compound; system; method; remark; impurity segregation energy, bulk Rh interstitial site as zero (negative = exothermic segregation) [eV]
boron at the Σ3 (111)[1-10] symmetric tilt grain boundary in fcc rhodium; Rh-site substitution, d = 0.7 Å from the GB plane, GB area per solute 0.75 nm²; r2SCAN meta-GGA; "this method missed its lab check; the solute relaxes over 1 Å off that site"; 1.21